Bis(ethylcyclopentadienyl)ruthenium adsorbed on a full inhibitor layer of butylphosphonic acid (bound by BuPO3H2 → PC4H10O3* + ½ H2; 5.7 per nm²), less one molecule per cell, on bare ruthenium(0001) (1.57 nm² cell) was studied in r2SCAN+rVV10 (remark: not checked against measurements; the reference layer relaxed to a lower form), where its molecular ΔE$_{ads}$ (negative for binding) equals -0.71 eV.